Calculated properties

Compound	Case	Theory	Remark	Closest Nb–O contact around 6-coordinate Nb [Å]	Largest Nb-O separation within the 6-atom coordination shell of Nb [Å]	Closest Nb–I contact around 6-coordinate Nb [Å]	Largest Nb-I separation within the 6-atom coordination shell of Nb [Å]
one-monolayer-thick NbOI2 nanosheet adopting the NbOI2 structure type	at +2% strain along the halogen-bridged axis with the other axis held, relaxed from a polar start	r2SCAN+rVV10	not checked against measurements	1.84	2.05	2.78	2.91